Computed values

* a free-standing (101) film of 6 cation layers cut from tetragonal (P42/nmc) ZrO2, indexed on a 3.6 × 3.6 × 5.2 Å cell, bare, doped with 1 Al for Zr and 1 F for O per 45 Å² cell, dopants in the outermost cation layer: one-shot HSE06 on r2SCAN+rVV10 orbitals and geometries (remark: not checked against measurements) energy of solution per Al ion, corundum and HF taken up, monoclinic ZrO2 and H2O given off -0.840 eV per Al
* free-standing HfO2 slab (parent phase: monoclinic P21/c, orientation: (-111), cation layers: 6), with 2 H2O taken up on each face, doped with 1 Al for Hf and 1 interstitial H per 44 Å² cell, dopants in the outermost cation layer: LDA on r2SCAN+rVV10 geometries (remark: not checked against measurements) Al solution energy with α-Al2O3 and H2O as reactants and monoclinic HfO2 as product 0.258 eV per Al